DFT results

MnSiF6 (10-14) surface in R-3, outermost layer F, subsurface F and MnSiF2, from the bulk band edges | HSE06 | E_vac − E_CBM 2.39 eV
Ti3TaO8 (111) surface in P2, outermost layer O, subsurface O and O, from the bulk band edges | r2SCAN | E_vac − E_CBM 4.29 eV
hexagonal Na3Bi in P63/mmc, (10-10) surface, ending in half a plane of Na over Na2Bi, from the bulk band edges | r2SCAN+rVV10 | E_vac − E_CBM 2.61 eV
BeSiP2 (101) surface in I-42d, outermost layer half a layer of P, subsurface Be, from the bulk band edges | r2SCAN | E_vac − E_CBM 3.81 eV
BaSr2AlO4F (112) surface in I4/mcm, outermost layer half a layer of Al2F2, subsurface O, from the bulk band edges | r2SCAN | E_vac − E_CBM -0.22 eV
MgZn2S3 in Cmc21, (110) surface, ending in MgZnS2 over Zn2S2, from the bulk band edges | HSE06 | E_vac − E_CBM 2.92 eV
stannite Cu2ZnSiTe4 (110) surface, outermost layer ZnSiTe2, subsurface Cu2Te2, from the bulk band edges | r2SCAN+rVV10 | E_vac − E_CBM 4.46 eV
CuGaSiSe4 in I-4, (110) surface, ending in SiSe2 over CuGaSe2, from the bulk band edges | HSE06 | E_vac − E_CBM 3.65 eV
Zn2SiO5 in Imm2, (010) surface, ending in 2 O over 2 Zn, from the bulk band edges | r2SCAN | E_vac − E_CBM 4.33 eV
NaAuO2 (010) surface in Cmcm, outermost layer Na, subsurface 2 O, from the bulk band edges | r2SCAN | E_vac − E_CBM 1.86 eV
CuAlTeS (11-1) surface in Cc, outermost layer Te, subsurface Al, Te and Al, from the bulk band edges | HSE06 | E_vac − E_CBM 3.32 eV
BaAl2Sb2O7 (0001) surface in R32, outermost layer half a layer of Ba, subsurface 3 O, from the bulk band edges | r2SCAN | E_vac − E_CBM 1.15 eV
Ba5CaTe6 in C2/m, (131) surface, ending in Te over Ba5CaTe4, from the bulk band edges | r2SCAN+rVV10 | E_vac − E_CBM 2.68 eV
MgZnSe2 in Cm, (010) surface, ending in MgZnSe2 over MgZnSe2, from the bulk band edges | r2SCAN+rVV10 | E_vac − E_CBM 3.74 eV
K3LiP2O7 in C2221, (010) surface, ending in Li over half a plane of K and 2 O, from the bulk band edges | HSE06 | E_vac − E_CBM -1.07 eV
Ca5Se4S (001) surface in Immm, outermost layer half a layer of CaSe, subsurface CaSe, CaSe and CaSe, from the bulk band edges | HSE06 | E_vac − E_CBM 2.31 eV
BaTi2O5 in C2/m, (010) surface, ending in BaTi2O5 over BaTi2O5, from the bulk band edges | r2SCAN | E_vac − E_CBM 3.11 eV
NiIn2S4 in Imma, (110) surface, ending in half a plane of In over S, from the bulk band edges | r2SCAN | E_vac − E_CBM 4.16 eV
Y2MoO6 (100) surface in P42/mnm, outermost layer O, subsurface 2 O, from the bulk band edges | r2SCAN | E_vac − E_CBM 5.20 eV
rock salt ScN (110) surface, outermost layer ScN, subsurface ScN, from the bulk band edges | r2SCAN | E_vac − E_CBM 3.19 eV
Ge5Si11 (001) surface in Cm, outermost layer half a layer of Ge, subsurface Si, Si, Ge, Si, Si, Si, Si, Si and Si, from the bulk band edges | r2SCAN | E_vac − E_CBM 4.10 eV
Zn2WO4 (110) surface in C2/c, outermost layer Zn, subsurface O, from the bulk band edges | HSE06 | E_vac − E_CBM 2.43 eV
Sr2Hf3O8 (100) surface in C2/m, outermost layer Sr, subsurface 4 O, from the bulk band edges | r2SCAN | E_vac − E_CBM -1.22 eV
ZnMo2O7 (101) surface in P21, outermost layer O, subsurface O and Mo, from the bulk band edges | r2SCAN | E_vac − E_CBM 5.32 eV
NiSb2O6 in P42/mnm, (110) surface, ending in 3 O over Ni2Sb4O6, from the bulk band edges | r2SCAN+U | E_vac − E_CBM 6.44 eV
WMoSe4 (0001) surface in P-6m2, outermost layer Se, subsurface W, from the bulk band edges | HSE06 | E_vac − E_CBM 3.83 eV
InSb2S4Cl (001) surface in C2/m, outermost layer SbS, subsurface S, from the bulk band edges | r2SCAN+rVV10 | E_vac − E_CBM 3.77 eV
CaNiH3BP2O10 (10-1) surface in C2/c, outermost layer O (out of 3 O), subsurface PO, H, 2 O (out of 3 O) and O, from the bulk band edges | HSE06 | E_vac − E_CBM 4.05 eV
Al2Ge2O7 in P21/c, (001) surface, ending in half a plane of O over O, from the bulk band edges | HSE06 | E_vac − E_CBM 4.37 eV
W2SeS3 (0001) surface in P-6m2, outermost layer S, subsurface W, S, S, W, S and S, from the bulk band edges | HSE06 | E_vac − E_CBM 3.99 eV
zircon-type HoVO4 (110) surface, outermost layer 2 O, subsurface HoV, from the bulk band edges | HSE06 (remark: 4f levels left out) | E_vac − E_CBM 4.49 eV
Cs3In2Br9 in P63/mmc, (0001) surface, ending in Cs over 3 Br, from the bulk band edges | HSE06 | E_vac − E_CBM 3.59 eV